{"compound": "CuMnGaS3 (copper manganese gallium sulfide)", "space_group": "Cm, No. 8", "method": "r2SCAN and HSE06", "highest longitudinal-optic (LO) polar mode frequency [1/cm]": 398}
{"compound": "TlMnF4·H2O", "space_group": "C2/c, No. 15", "method": "r2SCAN+U and HSE06", "highest longitudinal-optic (LO) polar mode frequency [1/cm]": 3605}
{"compound": "RbSrCl3", "space_group": "Pnma", "method": "r2SCAN and r2SCAN+rVV10", "highest longitudinal-optic (LO) polar mode frequency [1/cm]": 262}
{"compound": "TaV2MoO6 (tantalum vanadium molybdenum oxide)", "space_group": "R3, No. 146", "method": "r2SCAN+U and HSE06", "highest longitudinal-optic (LO) polar mode frequency [1/cm]": 727}
{"compound": "LiUN2 (lithium uranium nitride)", "space_group": "I4_1/amd, No. 141", "method": "r2SCAN and HSE06", "highest longitudinal-optic (LO) polar mode frequency [1/cm]": 747}
{"compound": "CePO4 (cerium orthophosphate)", "space_group": "P2_1/c, No. 14", "method": "r2SCAN+U and HSE06", "highest longitudinal-optic (LO) polar mode frequency [1/cm]": 1169}
{"compound": "alpha-magnesium sulphate", "method": "r²SCAN", "highest longitudinal-optic (LO) polar mode frequency [1/cm]": 1301}
{"compound": "CuMg2F6 (copper magnesium fluoride)", "space_group": "P4_2/mnm, No. 136", "method": "r2SCAN and HSE06", "highest longitudinal-optic (LO) polar mode frequency [1/cm]": 620}
{"compound": "Ag2InGaO4 (silver indium gallium oxide)", "space_group": "P-3m1, No. 164", "method": "r²SCAN", "highest longitudinal-optic (LO) polar mode frequency [1/cm]": 668}
{"compound": "CuCoCrF6", "space_group": "P-31c", "method": "r2SCAN+U and HSE06", "highest longitudinal-optic (LO) polar mode frequency [1/cm]": 584}
{"compound": "Bi2Ti4O11 (bismuth tetratitanate)", "space_group": "C2/c, No. 15", "method": "r²SCAN", "highest longitudinal-optic (LO) polar mode frequency [1/cm]": 957}
{"compound": "NiV2O6 (nickel(II) metavanadate)", "space_group": "C2/c, No. 15", "method": "r2SCAN+U and HSE06", "highest longitudinal-optic (LO) polar mode frequency [1/cm]": 1044}
{"compound": "B-niobia", "method": "r²SCAN", "highest longitudinal-optic (LO) polar mode frequency [1/cm]": 973}
{"compound": "GeTaF7", "space_group": "P2_1, No. 4", "method": "r2SCAN and r2SCAN+rVV10", "highest longitudinal-optic (LO) polar mode frequency [1/cm]": 708}
{"compound": "Cs4Zn3F10", "space_group": "Cmce", "method": "r²SCAN", "highest longitudinal-optic (LO) polar mode frequency [1/cm]": 477}
{"compound": "TmN (thulium mononitride)", "space_group": "Fm-3m, No. 225", "method": "r²SCAN", "highest longitudinal-optic (LO) polar mode frequency [1/cm]": 556}